Crystal, Symmetry, Case, Theory, Remark, Result
"NH₂/NH-terminated β-Si₃N₄(0001) (6.0 and 6.0 nm⁻², respectively)", -, "etch step (*N)SiF3 + H2O(g) → *NH + SiF3(OH)(g) (H2O breaking the last Si-N back bond; once the site has reacted with 2 HF; the site also has a dative bond), 1.50 nm² cell", r²SCAN+rVV10, this method missed its lab check on barriers; the reference surface relaxed to a lower form, intrinsic activation energy (relative to the adsorbed reactant) 1.11 eV; TS energy relative to separated reactants 0.52 eV; transition-state energy relative to the adsorbed products 1.58 eV
the reaction O2* → 2 O* on Si-terminated tetragonal MoSi2(112) precovered with 12.1 O per nm², -, 1.24 nm² cell, harmonic transition-state theory on RPBE//rev-vdW-DF2, "the surface itself rearranges; it may split as it lands; the layer has a lower arrangement that the search missed; the layer rearranges into a higher form than its reference, and a lower one may exist; may include a further rebuilding of the surface; the path may rise further; only an estimate, as no saddle converged", log10(k_f/s⁻¹) at 200 °C 5.0; log10(k_f/s⁻¹) at 300 °C 6.5; log10(k_f/s⁻¹) at 400 °C 7.5
ZnO, P63mc, "threading edge (a-type) dislocation, Burgers vector 1/3⟨11-20⟩, line along [0001], glide plane (1-100), core structure: 8 ring, dipole array with cores 18 Å apart", DFT-r2SCAN, not checked against measurements, minimum bond angle in the dislocation core 86 °; maximum bond angle at the dislocation core 135 °; min. ΔV_Voronoi/V_bulk at the core -6.5 %; maximum change in atomic Voronoi volume relative to bulk at the dislocation core 8.7 %
gaseous GeMeF2, -, name: difluoro(methyl)germanium, ωB97X-D3(BJ), -, d(Ge–C) 1.962 Å; central atom–ligand distance d(Ge–F) 1.744 Å; θ(C–Ge–F) 107 °; angle F-Ge-F 103 °
reaction Ir(CH3C(O)CHC(CH2)O)(acac)2* → Ir(acac)2* + CH3C(O)CHC(CH2)O* on Al/Ir-terminated IrAl(110), -, acac: acetylacetonate, harmonic transition-state theory on r²SCAN+rVV10//rev-vdW-DF2, "the same calculation in rev-vdW-DF2 missed its lab check on barriers; the barrier may be far too high, as the path may not begin at the reactant's lowest pose; only an estimate, as no saddle converged", "log10(k_f/s⁻¹) at 200 °C 9.1; log10(k_f/s⁻¹) at 300 °C 10.4; log10(k_f/s⁻¹) at 400 °C 11.4; common logarithm of the rate constant of the back reaction in s⁻¹ per site, at 300 °C and unit coverages 1.2"
polar orthorhombic (Pca21) ZrO2 with La on 3.12% of the cation sites and Ta on 3.12% of the cation sites, -, "stress-free, one quasi-random Zr30LaTaO64 cell, single domain, axis 1 the long one and 3 along the polarization as counted from fluorite", DFT-PBEsol, not checked against measurements, "piezoelectric coefficient d33 -2.9 pm/V; piezoelectric coefficient d31 -3.1 pm/V; piezoelectric coefficient d32 -2.6 pm/V; piezoelectric coefficient d15 -3.3 pm/V; piezoelectric coefficient d24 10.3 pm/V; effective piezoelectric coefficient d33,f of a clamped film along c -4.83 pm/V"
hafnon (hafnium silicate), -, "bismuth replacing hafnium, in its lowest form at each charge", DD-r²SCAN, not checked against measurements, "lowest principal value of the force dipole tensor at defect charge q = -1, Fermi level at the top of the valence band (positive when it dilates the crystal) 21.9 eV; intermediate principal double-force moment of the defect (elastic dipole, positive = expansive), charge -1, Fermi level at the top of the valence band 21.9 eV; highest elastic dipole principal value for the defect with charge -1, Fermi level at the top of the valence band (expansion positive) 22.8 eV"
single Si adatom on TiN(111) with 1 ML of O occupying the sites of the next N layer, -, -, rev-vdW-DF2, not checked against measurements; an idealized termination, adsorption energy referenced to the isolated gas-phase atom (negative if bound) -4.098 eV
pair of neutral Mg and Co atoms in vacuum, -, "lowest electronic state found, relative to the separate atoms", scalar-relativistic CCSD(T), not checked against measurements, interatomic potential at 2 Å 0.861 eV; interatomic potential at 2.2 Å 0.194 eV
gas-phase dissociative electron attachment e⁻ + SiMe3(CH2tBu) → SiMe3 + CH2tBu⁻, -, -, r²SCAN-D4//ωB97X-D3(BJ), not checked against measurements, thermodynamic threshold (T = 0 K) 3.45 eV
Ti–O bond cleavage in Ti(OH)₃-OTi(OH)₃ (a cluster model of TiO₂) by Cl⁻ in aqueous solution, -, "3 further explicit waters, etchant at 1 mol/L, a path on which the metal first binds the new group", B3LYP-D4/C-PCM, "this method missed its lab check; the metal has fewer neighbors than in many solids, so may react far more easily than its film; the metal may hold too few waters; ωB97M-V's barriers on metals are below measured ones; forms with a further bridge, which can be much lower, were left out", Gibbs free energy increase at 25 °C between the two points that define the ωB97M-V barrier 66.9 kJ mol⁻¹
"a C dangling bond (backed by three C, a C on a Si site of the top layer) with added H near the interface of SiO2 on the polar faces of 4H-SiC (model 4)", -, "1.1 Å into the 4H-SiC from interface 1, the Si face, (0001), of 4H-SiC against SiO2", DFT-r2SCAN, one site in one model; this method missed its lab check, "C–H bond length in charge state 0 1.093 Å; harmonic-approximation C-H stretch wavenumber ν̃ at q = 0 3031 cm⁻¹; anharmonic carbon-hydrogen stretching wavenumber, charge 0 2902 cm⁻¹; harmonic C–D stretching frequency, charge state 0 2226 cm⁻¹; anharmonic C-D LVM wavenumber, q = 0 2156 cm⁻¹"
clean monoclinic WO₃(001), -, "ordered monolayer of the phosphonic acid C11H25O3P (R-PO(OH)2 → RPO3H* + H*, R = undecyl, H* on a surface anion), 1.84 molecules per nm², 1 per cell", BEEF-vdW on rev-vdW-DF2 geometries, "this kind of calculation missed its lab check; such changes were mostly too negative; protons moved, so the layer isn't quite the equation's product", "vacuum level shift ΔE_vac on coating, excluding band bending -1.24 eV"
wurtzite Al0.83Sc0.17N with La on 4.17% of the cation sites, -, "stress-free, one quasi-random Al38Sc8La2N48 cell, lowest unconstrained path found for polarization reversal in 48 formula units", HSE06 on r²SCAN+rVV10 geometries, -, theoretical bandgap energy (at the transition state) 4.21 eV
TiN(001)/monoclinic HfO₂(010)/TiN(001) capacitor, -, Ti atom (bonded to 1 H at 1.85 Å and 5 N at 2.01 to 2.18 Å; bonded to the added H; in the electrode's outer plane) at interstitial H (1.7 Å into the monoclinic HfO2(010) from the electrode's outer plane) in a stack, PBEsol ΔSCF on r²SCAN geometries, "atoms' shifts narrowly missed their lab check; one small model of the interface; the stack has a lower, rebuilt form; includes a wider rearrangement of the stack; atoms move off their sites", "Ti 2p3/2 binding energy relative to the Fermi level, calibrated to one measured line 455.31 eV; ΔE_B(Ti 2p) relative to the electrode-interior average without the defect -0.21 eV; initial-state (IS) core-level shift ΔE_IS of Ti 2p, with the mean binding energy inside the electrode of the defect-free system taken as zero -0.28 eV; final-state shift ΔE_final(Ti 2p) from the defect-free electrode-interior average 0.07 eV"
formation of [MoO₂(C₇H₅O₃)(OH)(H₂O)] and H₂O from [MoO₂(OH)₂(H₂O)] and C₇H₆O₃ in aqueous solution, -, "ligand, in any protonation state: salicylate", r²SCAN-D4/SMD//B3LYP-D4 with no outer waters, "not checked against measurements, and ωB97M-V/SMD's mean absolute error on binding constants is 8.1 log units", log K_eq at 25 °C 0.8
the aqueous cleavage of the Zr-O bond of ZrF3-OZr(OH)3 (a cluster model of ZrO2) by H3PO4, -, "3 further explicit waters, etchant at 1 mol/L, a second alternative to the lowest path found, a path on which the metal first binds the new group", LC-ωPBE-D3(BJ)/SMD//B3LYP-D4, "this method missed its lab check; the metal has fewer neighbors than in many solids, so may react far more easily than its film; the metal may hold too few waters; ωB97M-V's barriers on metals are below measured ones; forms with a further bridge, which can be much lower, were left out", "free energy of activation ΔG_act (25 °C, max. rise from reactants or any prior minimum) 62.3 kJ mol⁻¹"
"GaEt3 adsorbed on Si(100)-(2×1), with one Cl on each dimer atom", -, "coverage 0.85 per nm², intact", RPBE-D3//r²SCAN+rVV10, "not checked against measurements; at best metastable, as a reacted form is lower in r2SCAN+rVV10", E_ads (negative for stable adsorption) -0.46 eV
adsorbed SiFI₃ on Ni/Si-terminated NiSi(111), -, -, RPBE//rev-vdW-DF2, the same calculation in rev-vdW-DF2 missed its lab check, adsorption energy (negative values indicate binding) 0.30 eV; ΔE_f [HF(g)/SiH₄(g)/HI(g)/H₂(g) reference] -2.51 eV
melt-quenched amorphous InGaZnO₄ (quench rate 270 K/ps), -, "In atom (with a share of the trapped electrons; neighbours O at 2.11, 2.14 and 2.37 Å; nearest metal In at 3.08 Å; 1.81 Å from the defect) at an O vacancy (charge 0; the missing O was bonded to 2 In and 1 Ga; nearest metals In at 1.7 Å, In at 1.8 Å, Ga at 2.4 Å, Ga at 3.5 Å and In at 3.7 Å)", HSE06 on r²SCAN geometries, "such values missed their lab check, which had only other elements; a learned potential made the glass; includes a lasting rearrangement of the glass", ¹¹⁵In quadrupole coupling C_Q (eQV_zz/h) 401 MHz; EFG asymmetry parameter η 0.57
Ag (silver), "Fm-3m, no. 225", "V_Ag at the (111) ISF, relative to its site in the bulk", RPBE on rescaled r²SCAN geometries (VASP), not checked against measurements, E_site at d = 1.2 Å from the fault center (hexagonal layer) -0.003 eV; segregation energy in a cubic-stacked layer 3.6 Å from the fault centre -0.001 eV
an O vacancy with added 2 H near the interface of HfO2/SiO2 on Si0.75Ge0.25(001) strained to Si, -, "0.1 Å into the amorphous SiO2 from interface 1, the upper (001) face of Si0.75Ge0.25 against SiO2", DFT-r2SCAN, one site in one model; not checked against measurements, "energy change upon passivation, with atoms supplied by or released as H₂ molecules and the Fermi energy at the center of the Si₀.₇₅Ge₀.₂₅ bandgap (negative when exothermic) -0.14 eV"
"SiI + H → HI + Si (all species adsorbed on Si-terminated IrSi(011), cell axes b < a < c)", -, -, RPBE//rev-vdW-DF2, not checked against measurements; an adsorbate has partly split, "surface reaction energy ΔE, each adsorbate in its own cell 1.12 eV"
regular Hf–O bond near the interface between amorphous In₂O₃ and amorphous HfO₂ on top of it, -, "2.0 Å into the amorphous HfO2 from interface 1, total charge 0, reaction: Hf-O + H2 → Hf-H + H-O", r²SCAN+rVV10, one path at one site in one model; may include a change elsewhere in the stack; not checked against measurements, "initial-state energy, E_IS, with the lone neutral site and H₂ in the gas phase as the energy zero 0.61 eV; energy of the transition state with respect to the neutral site plus free H₂ 1.43 eV; E_FS relative to neutral site + H₂(g) 0.92 eV"
Al₃Sc (scandium trialuminide), "Pm-3m, no. 221", "self-supporting film (orientation (110), thickness 0.72 nm), 5 atomic layers, both faces Al-terminated", RPBE on rescaled r²SCAN geometries, not checked against measurements, excess energy with respect to bulk at 0 K with metallic aluminum as the reference for surplus atoms 0.357 eV atom⁻¹; excess energy per unit nominal surface area at 0 K with metallic aluminum as the reference for surplus atoms 1.18 J/m2
a 4-atom Ir cluster on Ru(0001), -, lowest heaped or upright form, r²SCAN+rVV10, -, "min. d(Ir–Ir), intracluster 2.47 Å; distance to the nearest surface Ru atom 2.48 Å; sum of the Bader charges of the cluster atoms -0.70 e; Hirshfeld-partitioned net spin moment on the supported cluster 0.0 μB; E_adh, frozen free-cluster reference (positive = bound) 13.52 eV"
hydrogen interstitial (H_i) in amorphous In₂O₃, -, "Fermi level at the conduction band minimum, against ½H2", DD-PBE0, a learned potential made the glass; not checked against measurements, "sample-to-sample standard deviation of the lowest-energy-site formation energy, charge state +1 0.10 eV; std. dev. over samples of E_form at the lowest-energy site (charge -1, hydride sites only at charge -1) 0.25 eV"
gas-phase reaction Mg(OiPr)2 → Mg(OiPr) + OiPr, -, -, r²SCAN-D4//PBE0-D3(BJ), not checked against measurements, DH_298 (bond dissociation enthalpy) 370.1 kJ mol⁻¹
Nb (niobium), -, "niobium-vacancy-assisted migration of niobium-site cobalt, path: the lowest for long-range travel", DFT-PBEsol, an unconfirmed saddle; this method missed its lab check, "lowest principal value of the elastic dipole difference, saddle point minus orientation-averaged ground state (positive = expansive) 1.0 eV; ΔP_2 (ΔP_1 ≤ ΔP_2 ≤ ΔP_3), principal values of the saddle-point elastic dipole minus the orientation-averaged ground-state dipole, positive = expansive 3.7 eV; maximum eigenvalue of the elastic dipole difference P_saddle − ⟨P_gs⟩, with ⟨ ⟩ the average over orientations (positive = expansive) 3.7 eV"
bare Mo(110) versus amorphous Si₃N₄ with surface densities of 4.3 nm⁻² NH₂ and 4.3 nm⁻² NH, -, "initial uptake of MoCl5 after the inhibitor bis(dimethylamino)dimethylsilane (100 Pa; a full layer wherever it stays), precursor at 10 Pa", transition-state theory on rev-vdW-DF2//r²SCAN+rVV10 (no better than guessing on published processes), "this method missed its lab check on sticking probabilities; first steps on ideal surfaces, not a film's selectivity; one patch of a glass that a learned potential made; the limits are for a further step that takes 1 s or no time; the slab has a lower form; this approach missed its lab check on selectivity; uptake on Mo(110) is rough; uptake on Si3N4 may be too high", "lower bound on log10(r_uptake on Mo(110) / r_uptake on Si₃N₄) at 550 °C 0.4; upper bound of log_10(r_Mo(110)/r_Si₃N₄), r = uptake rate, at 550 °C 1.4"
missing N atom near the interface of a Si₃N₄ film on Si(001), -, "0.2 Å into the amorphous Si3N4 from interface 2, at a site bonded to 3 Si, Fermi level at the VBM of Si, against N2 molecules", DFT-HSE06, one site in one model; a nearby site is lower; a lower state of another sort isn't counted; not checked against measurements, defect formation energy E_f for q = +1 2.09 eV
aqueous complexation reaction [In(H₂O)₆]³⁺ + C₃H₆NO₃⁻ = [In(C₃H₆NO₃)(H₂O)₄]²⁺ + 2 H₂O, -, "ligand, in any protonation state: L-serinate", r²SCAN-D4/SMD//B3LYP-D4 with 12 explicit outer waters, the same calculation in ωB97M-V/SMD missed its lab check; the method's mean absolute error on like measurements is 1.9 log units, log K for binding at 25 °C 12.0